Computed values

formula; symmetry; theory; result
AuK5O2I2; Pbam; r2SCAN+rVV10; calculated electronic band gap 2.6 eV
Ir5Rh2Fe; I4/mmm; r2SCAN meta-GGA; "volume dependence of the magnetic moment, ∂ln m/∂ln V 0.83; inverse volume compressibility 317 GPa"
CaMg6In6; Immm; r2SCAN meta-GGA; "average QTAIM charge of Ca 1.38 e; average QTAIM charge of Mg 1.41 e; average QTAIM charge of In -1.64 e"
Ni7Si8; P2/m; r2SCAN meta-GGA; density of states at the Fermi energy 0.31 per eV per atom
Pd9ZrMg2; P4/mmm; r2SCAN meta-GGA; "⟨V_Bader⟩(Mg) 5.5 Å^3; ⟨V_Bader⟩(Zr) 12.2 Å^3; ⟨V_Bader⟩(Pd) 18.1 Å^3"
Re3Sc2Si4; P4_12_12; r2SCAN meta-GGA; "bare plasma frequency ω_pl 1.58 eV; RMS Fermi velocity 2.51 ×10⁵ m/s; figure of merit ρ_0λ 53.0 ×10⁻¹⁶ Ω m²; lowest plasma frequency ω_p 1.38 eV; maximum plasma frequency 1.93 eV; resistivity scaling figure of merit ρλ for the best axis 42.0 ×10⁻¹⁶ Ω m²"
LaAu2In; P63/mmc; r2SCAN meta-GGA; density of states at the Fermi energy 0.55 per eV per atom
RbMnF4·H2O; C2/c; r2SCAN+U; "n(H 1s) per atom summed over filled states 0.3; occupied H 1s band center relative to the valence band maximum -7.37 eV; n(F 2p) per atom summed over filled states 5.7; occupied F 2p band center relative to the valence band maximum -3.58 eV"
Ga2CuTi; P4/mmm; r2SCAN meta-GGA; "position of the reflectivity dip 610 nm; reflectivity at the bottom of the spectral dip 46 %"
ZrAu3NaSe4; P-43m; r2SCAN+rVV10 shifted to the HSE06 gap; "α_dir(589 nm) 7.1 per μm; limiting efficiency of a 0.5-micrometre-thick solar cell based on the direct absorption spectrum 24.6 %"
C11H9Cl2NO5; P-1; r2SCAN+SOC; "energy separation of the spin-split valence bands 0.00 meV; valence-band spin-splitting strength α_v 0.00 eV Å; spin-orbit-induced spin splitting in the conduction band 0.00 meV; conduction band spin splitting parameter α_c 0.00 eV Å"
HfU2Tl2Te6; C2/m; r2SCAN+rVV10; magnetization M 0.5 Bohr magnetons per atom